compound & space group & case & functional & result \\
\hline
VIrGe & F-43m & - & DFT-HSE06 & computed lowest direct bandgap 1.91 eV; volumetric mass density 10.88 g cm⁻³ \\
potassium actinium sulfide KAcS2 & I41/amd, no. 141 & (100) slab & r2SCAN+rVV10 & E_surf 0.5 J m⁻² \\
SrZn2Al2Ge2 & R-3m & - & DFT-r2SCAN & atomic volume 21 Å³/atom \\
Ni3Be2Si4 & Imm2 & - & linear response in r2SCAN & λ 0.68 \\
Y2CF2 & P63mc, no. 186 & temperature: 300 & Boltzmann equation in r2SCAN & mean κ_lat at room temperature obtained by solving the phonon Boltzmann equation with r2SCAN force constants 5.69 W/m-K; κ_lat along the lowest-conductivity axis (T = 300 K, r²SCAN) 2.07 W/m-K; κ_ph anisotropy (most conductive over least conductive direction) at room temperature in r2SCAN 3.6; mean relative phonon linewidth at room temperature (r2SCAN) 2.1 %; ratio of coherence conductivity κ_c to total lattice thermal conductivity κ_L at room temperature (BTE with the r2SCAN functional) 5.26 % \\
Hf2Zr6Re intermetallic & R-3, no. 148 & no spin & DFT-r2SCAN & atomic volume 22 Å³/atom \\
TbScSe2 & P-3m1 & (01-11) surface & DFT-r2SCAN & electron work function 2.8 eV \\
Li6NiV2O6F3 & P-31m, no. 162 & - & r2SCAN+U & compression modulus 110 GPa \\